Calculated properties

[r²SCAN] tetragonal Os2PrSi2 [I4/mmm]: ħω_ph at 50% of cumulative ρ(77 K) = 14 meV
[r²SCAN] VOF3 [P21/c]: m_h* (Fröhlich model) = 14 m₀, Fröhlich effective mass for electrons = 22 m₀